Task: estimate the r2SCAN+rVV10 result for the (112) face of Rb2 S2 Te1 Ti1 (Cmcm, orthorhombic).
Answer: surface energy 0.35 J/m2

Task: estimate the Boltzmann equation in PET-MAD, on a structure that the potential relaxed and DFT didn't result for ordered CaTe0.25Se0.75 (R3m, rhombohedral) (temperature: 300, grain: 20).
Answer: share of the lattice thermal conductivity that is tunnelling between modes at 300 K by the Boltzmann equation in a learned potential 1.94 %, share of the heat-carrying phonons' scattering that is by four-phonon collisions at 300 K by the Boltzmann equation in a learned potential 12.3 %, free path beyond which half of the heat is carried at 300 K by the Boltzmann equation in a learned potential 22.6 nm, lattice thermal conductivity along a at 300 K by the Boltzmann equation in a learned potential 4.58 W/(m K), lattice thermal conductivity along b at 300 K by the Boltzmann equation in a learned potential 4.58 W/(m K) and lattice thermal conductivity along c at 300 K by the Boltzmann equation in a learned potential 2.02 W/(m K)

Q: What does ensemble Monte Carlo (on r2SCAN's valleys corrected by HSE06, with an input set by hand) give for Ag1 Ga1 Te2 (I-42d, tetragonal) (bands: hse06, direction: fastest, kelvin: 300, field: 20, length: 50, screening: 0.025) (remark: with an input chosen by hand)?
A: The mean velocity of electrons over their first 50 nm at 20 kV/cm is 1.87 10⁷ cm/s and the electron mobility along the field by Monte Carlo is 2500 cm²/(V s).

Task: estimate the r2SCAN+rVV10 result for the (11-1) surface of PbY2Si2Se8 (Cc).
Answer: surface energy 0.41 J/m2